formula & symmetry & theory & bulk modulus B [GPa] & lab value \\
\hline
V$_3$O$_5$ (trivanadium pentoxide) & P2/c & r2SCAN+U & 210 & bulk modulus = 269 GPa (single crystal, isothermal, linear PV fit, diamond anvil cell XRD) \\
AuGe$_4$Pt$_3$Y$_2$ & P-4m2 & r²SCAN & 137 & - \\
AsBa$_3$P$_2$ & P-62m & r2SCAN+rVV10 & 40 & - \\
BeCsI$_3$ & C2/m & r2SCAN+rVV10 & 12 & - \\
C14 Laves phase Cd$_2$Yb & - & r²SCAN & 52 & - \\
AcO$_3$Tl & P2$_1$/m & r²SCAN & 88 & - \\
Fe2HfAl & Fm-3m & r²SCAN & 122 & - \\
MgRu$_2$Ta & P4/mmm & r²SCAN & 183 & - \\
FeNi9Si2 & P4/mmm & r²SCAN & 229 & - \\
Nb5Mo4Ir & P4/mmm & r²SCAN & 233 & - \\
In$_2$Ti$_5$ & C2/m & r²SCAN & 102 & - \\
NiPtRhZr & Pmmm & r²SCAN & 217 & - \\
NiPSe$_4$ & C2/m & r2SCAN+rVV10 & 42 & - \\
AgPt$_7$ & Fm-3m & r²SCAN & 249 & - \\
Co$_4$PdSc & F-43m & r²SCAN & 167 & - \\
Cs2PtCl4 & P4/mmm & r2SCAN+rVV10 & 13 & - \\
NiSn$_8$Y$_4$ & Pmm2 & r²SCAN & 67 & - \\
Ga$_3$Ru$_4$Sn & P4/mmm & r²SCAN & 216 & - \\
Bi$_4$Mn$_3$O$_{12}$Sc & C2 & r2SCAN+U & 99 & - \\
PdPt$_5$Rh$_4$ & P4/mmm & r²SCAN & 244 & - \\
MnFeSbO6 & P42nm & r2SCAN+U & 219 & - \\
BaY$_2$Zn$_3$ & P4/mmm & r²SCAN & 46 & - \\
SrNi4P3 & P4/mmm & r²SCAN & 111 & - \\
InTiZn & P6$_3$/mmc & r²SCAN & 96 & - \\
PtP$_2$O$_7$ (platinum(IV) pyrophosphate) & P-1 & r²SCAN & 78 & - \\
Al$_8$Pt$_3$Sc$_3$ & C2/m & r²SCAN & 121 & - \\
CrFe$_2$V$_3$ & Cmmm & r²SCAN & 104 & - \\
Zn2GeF6 & P-31m & r²SCAN & 86 & - \\
CrMnTe$_3$ & R-3 & r2SCAN+rVV10 & 57 & - \\
AlCu$_2$Y$_5$ & I4/mcm & r²SCAN & 57 & - \\
Al$_8$SrY$_3$ & P3m1 & r²SCAN & 74 & - \\
MnO$_8$TaZr$_2$ & C2/m & r2SCAN+U & 202 & - \\